First-principles data

B3P2Sb [Imm2, #44], [100] axis strained uniaxially by +2.4% by HSE -> computed band gap 1.21 eV
Ba2CuZn [R3m, #160], 4.5 GPa by r2SCAN+D3(BJ) -> computed band gap 0.00 eV
ordered AlP0.25As0.5Sb0.25 [R3m, #160] by HSE -> computed band gap 1.07 eV
Hg6SSeTe4 [P3m1, #156], fixed Cd6SSeTe4 cell by HSE -> computed band gap 0.00 eV
ordered Sc0.375In0.375Ga0.25N [P2/m, #10], -1.2% isotropic strain within the (010) plane by GGA-PBEsol -> computed band gap 1.36 eV
YCuSnSe2S [Cc, #9] by optB86b-vdW -> computed band gap 1.27 eV
caesium tantalate [Cmmm, #65] by mBJ -> computed band gap 3.17 eV
Ga2InNAs2 [Imm2, #44] by HSE -> computed band gap 0.23 eV
CsKWO2F4 [Cm, #8] by RS-DDH -> computed band gap 6.76 eV
ordered Sn0.5Si0.5O2 [Cmmm, #65], 10 GPa by GW (G₀W₀@HSE06) -> computed band gap 5.68 eV
CsZn4P3 [P4/mmm], +2.4% uniaxial strain along [001] by HSEsol -> computed band gap 0.92 eV
InPO2 [R-3m, #166] by HSE -> computed band gap 0.00 eV